Compound, Symmetry, Case, Method, Remark, Result
Cu4Zn2Si2TeSe7, P1, dopants on mutually distant sites, MACE-MPA-0 (machine-learned potential), -, interaction energy of the pair (negative for attraction) -0.036 eV
Cd2HgTe3, C2, "V substituting for Cd, 12.5% V", r²SCAN, -, calculated widest gap near the Fermi level 0.579 eV; calculated gap between filled and empty levels 0.579 eV
Ca2Pt2Cd, -, "(010) slab, ca. 9 Å thick", HSE, -, calculated band gap 0.00 eV
La2Y2PtCu3, Pmm2, -, HISS+SOC, -, density of states within about 0.4 eV of the Fermi level 0.647 states/eV per atom; energy of mixing from Y4PtCu3 and La4PtCu3 in the Pmm2 structure 12.59 meV/atom
alpha-Ga4GeO8, -, -, CAM-B3LYP, -, calculated widest gap near the Fermi level 7.460 eV; calculated gap between filled and empty levels 7.460 eV
TaW6, R-3, -, GGA-PBEsol, without LO-TO splitting, highest zone-center phonon frequency 205 cm⁻¹
Cu2ZnSiS2Te2, C2, "Se_S center, 1 out of 8", HISS, -, calculated widest gap near the Fermi level 2.132 eV; calculated gap between filled and empty levels 2.132 eV
Ti3Pt5, P4/mmm, "(110) surface, 4.7 Å film", HSE, -, work function 4.50 eV
Pt5Al, C2/m, "(100) surface, 11.5 Å film", r²SCAN, -, work function 5.36 eV
NaLi2CrO4, I-42m, "(100) surface, 5.0 Å film", WC, doubtful: it includes the strain energy of another functional's geometry, surface energy 0.65 J/m²
AsSeCl, C2/m, -, DFT-LDA, doubtful, mean electron effective mass 0.53 electron masses
Ag3SF2, Immm, "(010) face, 4.9 Å thin film", r2SCAN+SOC, doubtful, work function 5.33 eV